| Compound | Symmetry | Case | Theory | Remark | Result |
|---|---|---|---|---|---|
| beta-Ga2O3 | C2/m | Se on O's site, threefold (two octahedral Ga neighbors) O site, neutral, 1e20 defects/cm³ | r2SCAN + T-matrix and Boltzmann transport | this method missed its lab check | average phonon-defect relaxation rate 1/τ at 1.5 THz, force-constant change only 0.71 ns⁻¹; average phonon-defect relaxation rate 1/τ at 2 THz, force-constant change only 3.4 ns⁻¹; average phonon-defect relaxation rate 1/τ at 3 THz, force-constant change only 22 ns⁻¹; average phonon-defect relaxation rate 1/τ at 4 THz, force-constant change only 76 ns⁻¹; average phonon-defect relaxation rate 1/τ at 6 THz, force-constant change only 68 ns⁻¹ |
| bixbyite diindium trioxide | - | substitutional Zn impurity at the In site, C2 site of the In sublattice, net charge -1, 1x10^20 defects per cm^3, ignoring scattering by free electrons and holes | r2SCAN + T-matrix and Boltzmann transport | this method missed its lab check on dopants that give free carriers; the defect's scattering is probably a little low | average phonon-defect relaxation rate 1/τ at 0.5 THz, force-constant change only 0.015 ns⁻¹; average phonon-defect relaxation rate 1/τ at 1 THz, force-constant change only 0.23 ns⁻¹; average phonon-defect relaxation rate 1/τ at 1.5 THz, force-constant change only 1.3 ns⁻¹; average phonon-defect relaxation rate 1/τ at 2 THz, force-constant change only 5.2 ns⁻¹; average phonon-defect relaxation rate 1/τ at 3 THz, force-constant change only 43 ns⁻¹; average phonon-defect relaxation rate 1/τ at 4 THz, force-constant change only 56 ns⁻¹ |
| B4 zinc monoxide | - | substitutional F impurity at the O site, 1×10²⁰ cm⁻³ of defects in the +1 charge state, neglecting phonon-carrier scattering | HSE06 (partly with r2SCAN force constants) + T-matrix and Boltzmann transport | the same calculation in r2SCAN missed its lab check on dopants that give free carriers; the defect's scattering is probably a little low; the longest shear waves are probably too slow | average phonon-defect relaxation rate 1/τ at 0.5 THz, force-constant change only 0.0053 ns⁻¹; average phonon-defect relaxation rate 1/τ at 1 THz, force-constant change only 0.083 ns⁻¹ |
| 4H-carborundum | - | substitutional Bi impurity at the Si site, 4H polytype, Si(h) site, q = +1, no phonon-carrier scattering, defect concentration 1×10²⁰ cm⁻³ | r2SCAN + T-matrix and Boltzmann transport | this method missed its lab check on dopants that give free carriers; the defect's scattering is probably a little low | average phonon-defect relaxation rate 1/τ at 2 THz, force-constant change only 0.037 ns⁻¹; average phonon-defect relaxation rate 1/τ at 3 THz, force-constant change only 0.24 ns⁻¹; average phonon-defect relaxation rate 1/τ at 4 THz, force-constant change only 1.0 ns⁻¹; average phonon-defect relaxation rate 1/τ at 6 THz, force-constant change only 11 ns⁻¹; average phonon-defect relaxation rate 1/τ at 8 THz, force-constant change only 88 ns⁻¹; average phonon-defect relaxation rate 1/τ at 12 THz, force-constant change only 33 ns⁻¹ |